DFT results

Within RPA@r2SCAN, TiCr5 [C2/m] is found to have a formation energy of 0.00 eV per atom.
Within PET-MAD-S 1.6 (machine-learned potential), Cu2HgGeSe2Te2 [Fmm2] is found to have a formation energy of -0.21 eV per atom.
C₃MoSiTi [P3m1, #156] was studied in PBEsol, where its formation energy equals 0.14 eV per atom.
AsCd₂P₃Si₂ [C2, #5] was studied in PBEsol, where its formation energy equals -0.18 eV per atom.